A (010) film of Fe5Ni (about 15 Å thick ({110} on the underlying cubic axes), with Mn for the outermost Fe) was studied in r²SCAN (remark: doubtful: the result may owe much to the strain of another method's geometry), where its electronic density of states near the Fermi level (within about 0.2 eV) equals 0.761 states/eV per atom, its spin polarization near the Fermi level equals -60.58 % and its maximum local spin moment equals 3.773 μ_B. monoclinic Mg2ZnNiO4 [Pm, no. 6] was studied in TASK, where its maximum local spin moment equals 1.703 μ_B. Within HSEsol, the (100) surface of Cs2AgAuCl2Br4 [I4/mmm] (11.3 Å film) is found to have a CBM depth below vacuum of 5.0 eV. Within PBEsol, the (100) surface of AgCuAl2Te4 [I-42m] (12.1 Å film) is found to have a γ_surf of 0.8 J m⁻². A (10-11)-oriented film of BaFe2H6 (about 9 Å thick (on the ordered crystal's own axes)) was studied in PBEsol+DMFT, where its largest paramagnetic-state d-shell local moment at long times equals 2.495 μ_B and its maximum equal-time d-shell moment equals 2.688 μ_B. Within optPBE-vdW, coesite (silicon dioxide) is found to have a formation enthalpy of -2.9 eV atom⁻¹. When it is measured, the formation enthalpy is -906 kJ/mol, or -3.13 eV/atom (coesite). Within r²SCAN+rVV10, an Au substitutional on In in thortveitite-type indium disilicate (1 in 6) (remark: doubtful) is found to have a computed max. energy gap near EF of 1.479 eV. tetragonal InBi3Te4 [I4/mmm, no. 139] was studied in BEEF-vdW, where its electronic density of states near the Fermi level (within about 0.2 eV) equals 0.536 states/eV per atom. A Ga substitutional on W in a sheet of WSeTe (25% Ga) was studied in PBEsol (remark: doubtful), where its electron work function equals 5.1 eV. orthorhombic CdZn2S2Te [Imm2, no. 44] was studied in PBEsol, where its bulk modulus B0 equals 61 GPa. Within PET-OMat-S (machine-learned potential), tetragonal Nb5AlSn2 [I4/mcm, no. 140] is found to have a bulk modulus B0 of 149 GPa. a (11-20)-oriented rhombohedral RhPtCu2 surface [R3m, no. 160] (5.3 Å film) was studied in PBEsol, where its γ_surf equals 2.3 J m⁻². Within HSE06, monoclinic K8CaSe9 [Cm, no. 8] (far pair) is found to have a computed max. energy gap near EF of 1.167 eV and a computed gap between the highest occupied and lowest unoccupied levels of 1.167 eV. Within SevenNet-l3i5 (machine-learned potential), tetragonal Ba2SrGaO [P4/mmm, no. 123] is found to have an isotropic shear modulus μ (Hill approximation) of 15.22 GPa, a Hill-averaged Young's modulus of 38.73 GPa, a C11 of 50.81 GPa, a C12 of 13.23 GPa, a C13 of 19.53 GPa and a C33 of 48.97 GPa. Nb2W5Mo5 [C2/m] was studied in MS-PBEl, where its electronic density of states near the Fermi level (within about 0.4 eV) equals 0.473 states/eV per atom. Within MS1, a (010)-oriented triclinic Mg2Pb2Se3Te surface [P1, no. 1] (8.3 Å film) (remark: doubtful: it includes the strain energy of another functional's geometry) is found to have a γ_surf of 0.3 J m⁻². A Pt substitutional on Nb (7-fold site) in tetragonal Nb5Se4 [I4/m, no. 87] (1 in 15) was studied in optB88-vdW, where its electronic density of states near the Fermi level (within about 0.4 eV) equals 0.518 states/eV per atom. Within PBEsol, a (100)-oriented orthorhombic CoNi surface [Pnma, no. 62] (8.5 Å film) is found to have an electron work function of 5.0 eV. Within r²SCAN, trigonal V2W6CN7 [P3m1, no. 156] is found to have an electronic density of states near the Fermi level (within about 0.4 eV) of 0.435 states/eV per atom. Within PET-OMat-S (machine-learned potential), rhombohedral BaMoF6 [R-3m, no. 166] is found to have a lowest optical phonon frequency at Γ (imaginary shown as negative) of -54.18 cm⁻¹. Within r²SCAN, a neutral Zn interstitial in cubic ordered ZnSe0.25Te0.75 [P-43m, no. 215] (32-atom cell) is found to have a computed max. energy gap near EF of 1.181 eV and a computed gap between the highest occupied and lowest unoccupied levels of 0.028 eV. Within PBEsol+DMFT, NbWS3Te [Pmm2] is found to have a largest paramagnetic-state d-shell local moment at long times of 0.127 μ_B and a maximum equal-time d-shell moment of 1.692 μ_B. A S substitutional on N (site 4 of 6) in trigonal ScGa2Al3N6 [P3m1, no. 156] (1 in 18) was studied in LDA, where its computed max. energy gap near EF equals 2.055 eV and its computed gap between the highest occupied and lowest unoccupied levels equals 0.000 eV. Within r²SCAN, the (10-10) surface of CaHfN2 [R-3m] (9.4 Å film) is found to have an electron work function of 3.9 eV.